Computed values

PBE predicts that ZrGeO4 (P-4m2) (on the lattice of ZrTiO4) has a mean NN distance of 1.978 Å and a mean Ge-site bond distance (CN = 4) of 1.954 Å.